Computed values

HSEsol gives MgZn2S3 in Cm (atomic ordering with Imm2 symmetry) a theoretical band gap of 3.6 eV.